First-principles data

According to r2SCAN+rVV10, polar orthorhombic ZrO2 (space group Pca2_1) with 6.25% of the cations replaced by La and 6.25% by Ta (clamped to the polar phase's (001) plane at -2% biaxial strain, in its own lowest orientation, one quasi-random Zr28La2Ta2O64 cell) has a mean Bader charge on La atoms of 2.15 e, a mean Bader charge on Zr atoms of 2.69 e, a mean Bader charge on Ta atoms of 3.03 e and a mean Bader charge on O atoms of -1.34 e.